First-principles data

DFT-LDA predicts that D019 Ni3In has a magnetic moment of 0.00 μB/atom.

mBEEF gives BaEuCu2Se2F2 [P4mm] (+2% biaxial strain parallel to (001)) a magnetic moment of 0.88 μB/atom.

MGGAC gives MnAu6Ag2 [C2/m] a magnetic moment of 0.50 μB/atom.

r²SCAN predicts that KErO2 [R-3m] has a magnetic moment of 0.75 μB/atom.

TASK gives CrNi3 [Pmmm] a magnetic moment of 0.90 μB/atom.

GGA-PBEsol predicts that CuMoO4 [P2/c] has a magnetic moment of 0.16 μB/atom.

TM gives BaCuCrAs2 [I-4m2] (spins parallel) a magnetic moment of 0.60 μB/atom.

GGA-PBEsol predicts that Ba2FeNbO6 [Fm-3m] has a magnetic moment of 0.49 μB/atom.

GGA-PBEsol gives PrNi5 [P6/mmm] a magnetic moment of 0.15 μB/atom.

DFT-LDA gives Mn2Au10AlIn [I4/mmm] (ferromagnetic) a magnetic moment of 0.60 μB/atom.

TASK gives CaMgCoGa2 [P4/mmm] a magnetic moment of 0.22 μB/atom.

r²SCAN gives CrPd4Au3 [I4/mmm] (alternating spin-up and spin-down (110) planes) a magnetic moment of 0.00 μB/atom.

r²SCAN predicts that Mn3Pd4In [I4/mmm] (P = 2 GPa) (remark: not the ground state) has a magnetic moment of 1.71 μB/atom.

r²SCAN predicts that Pd3Ni13 [P-6m2] (at 2.5 GPa) has a magnetic moment of 0.69 μB/atom.

GGA-PBEsol gives CuCoPtPd [Pmmm] a magnetic moment of 0.66 μB/atom.

GGA-PBEsol predicts that TiNi2 [Fd-3m] (same cell size and shape as TiMo2) has a magnetic moment of 0.19 μB/atom.